* ScInN2 (space group R-3m): DFT (PBEsol) theoretical band gap 1.81 eV
* HfPtS4, sheet: HSE03 theoretical band gap 1.45 eV
* SnZrHfO6 (space group P3m1, trigonal): GW (G0W0 from PBE) theoretical band gap 3.55 eV
* ZnCs2F4 (space group I4/mmm, tetragonal), at 2 GPa: HSE06@PBE theoretical band gap 7.24 eV
* Co6MoTa (space group P-6m2, hexagonal): r2SCAN meta-GGA theoretical band gap 0.00 eV
* AgAu3Pd (space group P3m1, trigonal), on the lattice of PdAu3In: r2SCAN meta-GGA theoretical band gap 0.00 eV
* B2S2Te (space group I41md, tetragonal), -3.6% uniaxial strain along [110]: DFT (PBE) theoretical band gap 1.58 eV
* TiZrSr2O6 (space group P4/mmm, tetragonal): HSE06 hybrid DFT theoretical band gap 3.82 eV
* PbAg2P2O7 (space group P-1, triclinic): HSE06@PBE theoretical band gap 3.73 eV
* HgPbS2 (space group R-3m, rhombohedral), at 1 GPa: HSE06 hybrid DFT theoretical band gap 0.64 eV
* InGa5N6 (space group R3), +1.6% biaxial strain in the (11-20) plane, other dimensions held: PBE+D3(BJ) theoretical band gap 1.03 eV
* FeLaO3 (space group Pm-3m, cubic): PBE+rVV10L theoretical band gap 0.00 eV